DFT results

Compound	System	Method	Remark	IP [eV]
MgO	2D slab	DFT (LDA)	-	5.5
Br₂NbS₂	2D slab	HSE06@PBE	-	6.0
Sn4S5Se3	sheet, +4.8% biaxial strain in its plane	DFT (r2SCAN)	doubtful	6.8
Br₂Zr	2D slab	DFT (LDA)	-	4.5